Calculated properties

Sc2CrS4 (space group C2/m); PET-OMat-S (machine-learned potential); formation energy per atom: -1.47 eV per atom